According to PET-MAD-S 1.6 (machine-learned potential), AlIn7 in P-6m2 has a mixing energy relative to Al and In in the P63/mmc structure of 69.51 meV atom⁻¹.